Cr3N2 (R-3c) | AM05 | near-Fermi-level density of states (DOS, window half-width ≈ 0.2 eV): 0.967 states/eV per atom
NaCaTlSi (#216) | DFT (PBEsol) | V/N: 24.0 Å^3/atom
Fe2Co (#63) | r2SCAN meta-GGA | E_f: -0.14 eV/atom
Cd2Zn4S5Te (#143), -4.5% biaxial strain in the (0001) plane | Stillinger-Weber (force field) | E_strain: 48.60 meV/atom | avg. in-plane stress (+ = tension): -7.798 GPa
C20H8S2 (#14), at 3 GPa | SCAN+rVV10 | average electron effective mass: 3.14 m₀
Y4PdNi2Zn (R-3m) | r2SCAN meta-GGA | B0: 84 GPa
Ba3PbW2O6F8 (P1) | r2SCAN meta-GGA | volumetric mass density: 6.630 g/cm³ | average nearest-neighbor distance: 2.145 Å | a: 7.158 Å | cell parameter along the b axis: 7.345 Å | c-axis length: 7.404 Å | average nearest-neighbor distance at the 8-coordinate Pb site: 2.675 Å
PrCuO3 (#167) | r²SCAN+SOC | near-Fermi-level density of states (DOS, window half-width ≈ 0.2 eV): 1.010 states/eV per atom | maximum spin magnetic moment on a single atom: 1.577 μB | maximum absolute m_orb over all atomic sites: 0.642 μB
BaFeMnP2 (I-4m2) | HSE06 hybrid DFT (remark: doubtful) | E_f: -0.85 eV/atom
TaMn2In (#123), spins ferromagnetic | DFT (PBEsol) | near-Fermi-level density of states (DOS, window half-width ≈ 0.4 eV): 0.952 states/eV per atom | spin polarization near the Fermi level: -31.20 % | maximum spin magnetic moment on a single atom: 1.562 μB
ScPS4 (P-1), -2.25% biaxial strain in the (001) plane | rev-vdW-DF2 (remark: doubtful) | hole effective mass mh* harmonically averaged over directions: 1.186 m₀
LiGa3As2Se2 (#115) | DFT (PBEsol) | E_f: -0.59 eV/atom
Ti2Ni7 (#69) | DFT (PBEsol) (remark: without LO-TO splitting) | highest optical phonon frequency at Γ: 453 1/cm
SrRuFeO6 (#163) | PBEsol+DMFT | largest local d moment surviving at long times in the paramagnet: 2.893 μB | maximum instantaneous local moment of a d shell: 3.138 μB
KNa2P (#59) | r2SCAN meta-GGA | E_f: -0.41 eV/atom
NbCoNiAl (F-43m) | r2SCAN meta-GGA | near-Fermi-level density of states (DOS, window half-width ≈ 0.4 eV): 0.651 states/eV per atom | spin polarization near the Fermi level: -43.28 %
Si2C3 (#44), at 2 GPa | rev-vdW-DF2 | near-Fermi-level density of states (DOS, window half-width ≈ 0.2 eV): 0.168 states/eV per atom
GaBiS2 (#15) | MACE-MPA-0 (machine-learned potential) | E_f: -0.43 eV/atom
C14H12F12I2N2 (#2) | HSE06+D3(BJ) | calculated lowest direct bandgap: 5.325 eV
Fe2NiSn (P4/mmm) | HISS | calculated band gap: 0.00 eV
MgV4Co5 (P4/mmm) | optB88-vdW | near-Fermi-level density of states (DOS, window half-width ≈ 0.2 eV): 0.982 states/eV per atom | spin polarization near the Fermi level: 53.82 % | maximum spin magnetic moment on a single atom: 1.211 μB
Ti2VS2Se4 (P3m1) | r²SCAN+D3(BJ) | a: 3.384 Å | c-axis length: 19.14 Å | volumetric mass density: 4.608 g/cm³ | average nearest-neighbor distance: 2.499 Å
TiSn3SSe7 (Pm), -2.4% biaxial strain in the (001) plane, other dimensions held | r²SCAN+rVV10 | near-Fermi-level density of states (DOS, window half-width ≈ 0.4 eV): 0.244 states/eV per atom | E_strain: 13.30 meV/atom | avg. in-plane stress (+ = tension): -3.696 GPa
CsCl-type baria | HSE06 hybrid DFT | average electron effective mass: 0.45 m₀ [measured: BaO (phase not stated): electron mass = 0.86 m_e (500 to 700 K, polaron, Hall mobility)]